Simulation summary

Q: What does PET-OMAD-S (machine-learned potential) give for the (10-10) surface of Y2ZrZn3 in P-3m1 (8.4 Å film)?
A: The surface energy is 1.23 J/m².

Q: What does SevenNet-0 (machine-learned potential) give for intermetallic MnNiSn (110) in F-43m (thickness t = 10.2 Å)?
A: The surface energy is 1.10 J/m².

Q: What does PET-OMat-S (machine-learned potential) give for SrLaTeSe (11-20) in R3m (thickness t = 8.8 Å)?
A: The surface energy is 0.64 J/m².

Q: What does r²SCAN give for intermetallic Ba4Rh2AuZn (11-20) in P-6m2 (thickness t = 11.3 Å)?
A: The surface energy is 0.53 J/m².

Q: What does HISS give for intermetallic Mn5Rh (10-10) in P-62m (thickness t = 15.1 Å) (remark: doubtful: it includes the strain energy of another functional's geometry)?
A: The surface energy is 2.12 J/m².

Task: estimate the GGA-PBEsol result for the (110) surface of MoRu2 in C2/m (10.5 Å film).
Answer: surface energy 3.37 J/m²

Q: What does r2SCAN+rVV10 give for YCo2BGe (100) in I4mm (thickness t = 3.7 Å)?
A: The surface energy is 2.40 J/m².

Q: What does MACE-MPA-0 (machine-learned potential) give for intermetallic Pt4NiAg (110) in P4/mmm (thickness t = 3.9 Å)?
A: The surface energy is 1.74 J/m².

Task: estimate the r²SCAN result for InSb2Se (010) in P-1 (thickness t = 7.0 Å).
Answer: surface energy 0.05 J/m²

Task: estimate the CHGNet 0.3.0 (machine-learned potential) result for intermetallic CoNi5 (101) in P4/mmm (thickness t = 4.8 Å).
Answer: surface energy 2.04 J/m²

Task: estimate the HSE06 result for the (101) surface of hafnium rhodium antimonide (Hf5RhSb2) in I4/mcm (thickness t = 4.9 Å) (remark: doubtful: it includes the strain energy of another functional's geometry).
Answer: surface energy 1.44 J/m²

Q: What does HSE06 give for ordered TiTa0.5Nb1.5 (010) in P-1 (thickness t = 5.3 Å) (remark: doubtful: it includes the strain energy of another functional's geometry)?
A: The surface energy is 2.49 J/m².

Task: estimate the r²SCAN result for intermetallic TaPd5Al4 (110) in P4/mmm (thickness t = 8.4 Å).
Answer: surface energy 1.51 J/m²

Task: estimate the r²SCAN result for intermetallic Ta2Pd (100) in Fmmm (thickness t = 12.7 Å).
Answer: surface energy 2.71 J/m²

Task: estimate the GGA-PBEsol result for intermetallic SrZnSn2 (010) in P21/m (thickness t = 9.0 Å) (remark: doubtful: the reference from which the result counts may be unsound).
Answer: surface energy 0.62 J/m²

Q: What does HSE06 give for the (100) surface of Y2Sb in P4/nmm (6.6 Å film) (remark: doubtful: it includes the strain energy of another functional's geometry)?
A: The surface energy is 0.99 J/m².